Simulation summary

r2SCAN+rVV10 predicts that CdC4N2H4Cl2 (space group C2/m) has a single-crystal elastic constant C44 of 4.4 GPa, a single-crystal elastic constant C55 of 10.3 GPa, a single-crystal elastic constant C66 of 6.9 GPa, a single-crystal elastic constant C15 of -7.7 GPa, a single-crystal elastic constant C25 of 2.3 GPa and a single-crystal elastic constant C35 of -1.9 GPa.
r2SCAN+rVV10 predicts that Nd₄N₂Te₃ (space group Pnma, #62) has a me* (DOS) of 1.4 m₀, a Nc at 300 K of 4.3e+19 cm⁻³, an energy offset of the second conduction band from the first of 0.00 eV, a hole effective mass mp* of 0.59 m₀, a density of states effective mass of holes of 1.2 m₀ and an effective density of states for holes at T = 300 K of 3.2e+19 cm⁻³.
DFT-r2SCAN predicts that hexagonal diiron phosphide has an average partial charge on iron by Bader partitioning of 0.41 e and an average partial charge on phosphorus by Bader partitioning of -0.83 e.
DFT-r2SCAN gives ScHfRuRh (space group P4mm, #99) a bulk modulus of 173 GPa.
r2SCAN+rVV10 predicts that dicesium disulfide (space group Immm, #71) has a calculated smallest valence-to-conduction band separation at the same k-point of 2.15 eV.
DFT-r2SCAN predicts that Na₃Li₂AtO₆ (space group C2/m, #12) has a me* (DOS) of 0.67 m₀, a Nc at 300 K of 1.4e+19 cm⁻³, an energy offset of the second conduction band from the first of 4.76 eV, a hole effective mass mp* of 4.9 m₀, a density of states effective mass of holes of 12 m₀ and an effective density of states for holes at T = 300 K of 1e+21 cm⁻³.
DFT-r2SCAN predicts that Ni₅S₄ (space group I4̄2m, #121) has an average Bader volume of Ni of 11.2 Å^3 and an average Bader volume of S of 18.5 Å^3.
DFT-r2SCAN predicts that Ba₂PtAu₆Bi (space group C2/m, #12) has a reflectance at 450 nm of 50 %, a reflectance at 550 nm of 56 %, a reflectance at 633 nm of 58 % and a reflectance at 650 nm of 58 %.
DFT-r2SCAN predicts that Na3UV2S6 (space group C2/m) has an electron band mass of 4.40 m₀.
r2SCAN+rVV10 gives AgNb₂Te₄ (space group Pm, #6) an Ag 4d electron count per atom (filled states) of 9.9, a centroid of the occupied Ag 4d PDOS (EF = 0) of -4.31 eV, a Nb 4d electron count per atom (filled states) of 4.3, a centroid of the occupied Nb 4d PDOS (EF = 0) of -2.09 eV, a Te 5s electron count per atom (filled states) of 1.8 and a centroid of the occupied Te 5s PDOS (EF = 0) of -11.31 eV.
DFT-HSE06 gives CaMg₂Ti₂O₇ (space group Imm2, #44) a calculated smallest valence-to-conduction band separation at the same k-point of 4.87 eV and a calculated SOC-corrected band gap of 3.95 eV.
DFT-r2SCAN predicts that Sr2Mg4InSn3 (space group P-4m2) has a 400–700 nm absorption cross section per volume of a sphere in water in the small-particle limit of 10 μm²/μm³ and a 700–1350 nm absorption cross section per volume of a sphere in water in the small-particle limit of 7.5 μm²/μm³.
r2SCAN+rVV10 shifted to the HSE06 gap gives C₄HClN₂S₂ (space group P2₁/c, #14) a refractive index at 589 nm in a direction 29° from the a axis of 1.77, a refractive index n for 589 nm light polarised at 45° to the c axis of 2.36 and a refractive index n along [010] at λ = 589 nm of 3.11.
r2SCAN+rVV10 gives RbMnSbSe₃ (space group Cmc2₁, #36) a mean atomic volume of 29.0 Å³/atom.
DFT-r2SCAN predicts that Ba₂IrAu₃Sn₄ (space group P4̄m2, #115) has a 400–700 nm absorption cross section per volume of a sphere in water in the small-particle limit of 23 μm²/μm³ and a 700–1350 nm absorption cross section per volume of a sphere in water in the small-particle limit of 5.7 μm²/μm³.
DFT-HSE06 predicts that CdBe₄Te₅ (space group I4̄m2, #119) has a calculated smallest valence-to-conduction band separation at the same k-point of 2.47 eV, a calculated SOC-corrected band gap of 2.20 eV and a calculated smallest same-k valence-to-conduction gap with SOC of 2.20 eV.